{"compound": "Hf4CN3", "space_group": "Cmmm", "method": "AM05", "average volume per atom [Å^3/atom]": 12}